Computed values

Within PET-OMAD-S (machine-learned potential), SnMg4SeTe4 (R3m, rhombohedral) is found to have a formation energy per atom of -0.77 eV/atom.

Within DFT (PBE), Nb4TaP5 (P-6m2, hexagonal) (remark: doubtful: it includes the strain energy of another functional's geometry) is found to have a formation energy per atom of -1.03 eV/atom.

Experimentally, SiO2 (P42/mnm) has a formation enthalpy of -874.4 kJ/mol, or -3.0207 eV/atom (stishovite, 298 K). stishovite (silica) (P4_2/mnm, tetragonal) was studied in r2SCAN meta-GGA (remark: doubtful: it includes the strain energy of another functional's geometry), where its formation energy per atom equals -2.92 eV/atom.

Within DFT (PBEsol), HgCdSTe (P4/mmm, tetragonal) is found to have a formation energy per atom of -0.18 eV/atom.

Within DFT-LDA, AlBSb2 (Amm2, orthorhombic) is found to have a formation energy per atom of 0.66 eV/atom.

Ga4SeS3 (P3m1, trigonal) was studied in DFT (PBEsol) (remark: doubtful: it includes the strain energy of another functional's geometry), where its formation energy per atom equals -0.67 eV/atom.

Within MACE-MPA-0 (machine-learned potential), HfMoN2 (Pmmn) is found to have a formation energy per atom of -0.93 eV/atom.

Within DFT (PBE), AgNiSe2S2 (P2/m, monoclinic) (remark: doubtful: it includes the strain energy of another functional's geometry) is found to have a formation energy per atom of -0.09 eV/atom.

Within DFT (PBE), AgCo3Ta2 (R-3m, rhombohedral) is found to have a formation energy per atom of 0.15 eV/atom.

Sn4CdMgO6 (P3m1, trigonal) was studied in revPBE, where its formation energy per atom equals -1.07 eV/atom.

Within DFT (PBE), RbAlSiO4 (P63) is found to have a formation energy per atom of -2.79 eV/atom.

Within r2SCAN meta-GGA, 2H-SiGe is found to have a formation energy per atom of 0.03 eV/atom.